Simulation summary

Amm2 BaTiO3(100) on I4/mmm Ba3In2O6(001) by r2SCAN+rVV10 with HSE06 band edges => valence band step from Ba3In2O6 to BaTiO3 -0.352 eV, conduction band step from Ba3In2O6 to BaTiO3 1.05 eV
P63/mmc Ti(10-11) on Fd-3m Ge(100) by r2SCAN+rVV10 => shortest distance across the interface 2.54 Å, interfacial dipole -0.270 eV
film of NaCl-type NaI(100) on cubic SrZrO3(100) by r2SCAN+rVV10 with HSE06 band edges => valence band step from SrZrO3 to NaI 0.549 eV, conduction band step from SrZrO3 to NaI 0.168 eV
P-3m1 MgCl2(0001) on P6322 CaTa4O11(11-20) by r2SCAN+rVV10 => shortest distance across the interface 2.75 Å, interfacial dipole -1.70 eV
film of W(110) on Nb2O5(110) (B-type pentoxide type) by r2SCAN+rVV10 (remark: this method failed a lab check: a work of adhesion's change between two substrates) => ideal work of separation (W_sep) 1.77 J m⁻², work of adhesion (capped at twice the metal surface energy) 1.77 J m⁻², contact angle θ 123 °
cubic Nb3Sn(100) on a cubic SrO(100) substrate by r2SCAN+rVV10 with HSE06 band edges (remark: this method failed a lab check: a barrier's change between two metals on one substrate) => Schottky barrier Φn 1.09 eV, Schottky barrier Φp 3.68 eV
F-43m ZnS(110) on R-3c Ga2O3(01-12) by r2SCAN+rVV10 with HSE06 band edges => valence band step from Ga2O3 to ZnS 1.97 eV, conduction band step from Ga2O3 to ZnS 0.738 eV
In2Sc6B [Fm-3m] by r2SCAN meta-GGA => B0 70 GPa
monolayer PtTe2 on 1T-TaSe2 by r2SCAN+rVV10 => Wad (unrelaxed) 0.329 J m⁻², interlayer distance 3.34 Å, contact work function 4.83 eV
P-3m1 MgO2H2(0001) on Fd-3m Si(100), fit 2 by r2SCAN+rVV10 with HSE06 band edges => valence band step from Si to MgO2H2 -0.889 eV, conduction band step from Si to MgO2H2 4.54 eV
cubic NbC(100)/tetragonal MoO2(001) stack by r2SCAN+rVV10 => separation work 1.59 J m⁻², shortest distance across the interface 1.97 Å, contact potential -0.813 eV
WTe3O12 [R-3] by a fit to the RPA's screening (on r2SCAN's bands) => screening parameter 1.37 Å⁻¹